Computed values

a-InGaZnO4 model prepared by cooling at 3 K/ps, O atom (bonded to 2 In, 1 Ga and 1 Zn; 3.70 Å from the defect) at interstitial H (charge +1; as a hydroxyl; nearest metals Ga at 2.3 Å, In at 2.5 Å, In at 2.8 Å, In at 3.1 Å and Zn at 3.2 Å) | DFT-r2SCAN (remark: not checked against measurements; a learned potential made the glass; without the cell's charged background, about 0.2 eV higher per unit of positive charge; with the core hole its sign may differ) | initial-state contribution to the O 1s binding energy shift from the average over O atoms in the defect-free film 0.17 eV | O 1s binding energy shift in the initial-state approximation, relative to the same atom without the defect -0.05 eV